Simulation summary

formula, system, method, remark, "height of the monolayer's topmost atom above that of the uncoated surface, excluding hydrogen atoms [angstrom]"
bare Cu(111), "ordered monolayer of the alkyne C6H10 (R-C≡CH → RCC* + ½ H2, R = butyl), 4.55 molecules per nm², 1 per cell", rev-vdW-DF2, this kind of calculation missed its lab check, 6.1